formula  functional  remark  result
Si2CN4 (100) [Aea2]/silica (100) [P41212] heterointerface  r²SCAN+rVV10 with HSE06 band edges  -  valence band offset ΔEv (positive if lower in SiO2) 2.17 eV; conduction band offset ΔEc (positive if lower in SiO2) 0.387 eV
dysprosium chloride (001) [Cmcm]/zinc selenide (100) [F-43m] heterointerface  r²SCAN+rVV10 with HSE06 band edges  4f levels left out  valence band offset ΔEv (positive if lower in ZnSe) -3.15 eV; conduction band offset ΔEc (positive if lower in ZnSe) -0.707 eV
strontium tungstate (101) [I41/a]/alumina (01-12) [R-3c] heterointerface  r²SCAN+rVV10 with HSE06 band edges  -  valence band offset ΔEv (positive if lower in Al2O3) -0.588 eV; conduction band offset ΔEc (positive if lower in Al2O3) -2.84 eV
calcium fluoride (111) [Fm-3m]/CaZnF4 (101) [I41/a] heterointerface, coincidence cell 2  r²SCAN+rVV10 with HSE06 band edges  -  valence band offset ΔEv (positive if lower in CaZnF4) 0.00658 eV; conduction band offset ΔEc (positive if lower in CaZnF4) 1.68 eV
tungsten trioxide (001) [P4/nmm]/AlGaN2 (100) [Pmc21] [wurtzite (11-20)] heterointerface  r²SCAN+rVV10 with HSE06 band edges  -  valence band offset ΔEv (positive if lower in AlGaN2) -1.65 eV; conduction band offset ΔEc (positive if lower in AlGaN2) -4.37 eV
potassium magnesium fluoride (110) [Pm-3m]/gadolinium scandate (100) [Pnma] heterointerface  r²SCAN+rVV10 with HSE06 band edges  4f levels left out  valence band offset ΔEv (positive if lower in GdScO3) -3.32 eV; conduction band offset ΔEc (positive if lower in GdScO3) 0.199 eV
lithium iodide (100) [Fm-3m]/Ba5Ta4O15 (0001) [P-3m1] heterointerface  r²SCAN+rVV10 with HSE06 band edges  -  valence band offset ΔEv (positive if lower in Ba5Ta4O15) 1.11 eV; conduction band offset ΔEc (positive if lower in Ba5Ta4O15) 1.72 eV
potassium bismuth sulfide (10-14) [R-3m]/zinc orthostannate (100) [Imma] [spinel (110)] heterointerface  r²SCAN+rVV10 with HSE06 band edges  -  valence band offset ΔEv (positive if lower in Zn2SnO4) 2.06 eV; conduction band offset ΔEc (positive if lower in Zn2SnO4) 0.941 eV
F-43m GaP(110) on P-3m1 Ho2O2Se(01-11)  r²SCAN+rVV10 with HSE06 band edges  4f levels left out  valence band offset ΔEv (positive if lower in Ho2O2Se) 0.735 eV; conduction band offset ΔEc (positive if lower in Ho2O2Se) -0.0156 eV
BaMg2Bi2 (10-11) [P-3m1]/CuBSe2 (110) [I-42d] heterointerface  r²SCAN+rVV10 with HSE06 band edges  -  valence band offset ΔEv (positive if lower in CuBSe2) 1.61 eV; conduction band offset ΔEc (positive if lower in CuBSe2) -0.165 eV
Fd-3m MgAl2O4(100) on I4/mmm Ba2SnO4(001)  r²SCAN+rVV10 with HSE06 band edges  -  valence band offset ΔEv (positive if lower in Ba2SnO4) -1.23 eV; conduction band offset ΔEc (positive if lower in Ba2SnO4) 1.62 eV
lithium niobate (11-20) [R3c]/lithium tantalate (11-20) [R3c] heterointerface  r²SCAN+rVV10 with HSE06 band edges  -  valence band offset ΔEv (positive if lower in LiTaO3) -0.0767 eV; conduction band offset ΔEc (positive if lower in LiTaO3) -0.285 eV